First-principles data

Formula & Space group & Case & Method & Electron affinity χ [eV] \\
\hline
LiCa2C3H & P4/mbm & (110) surface, ending in half a plane of Li2H2 over Ca, from the bulk band edges & HSE06 & 0.02 \\
BiB2O4F & P32 & (2-1-11) surface, ending in O over BO, from the bulk band edges & HSE06 & 1.97 \\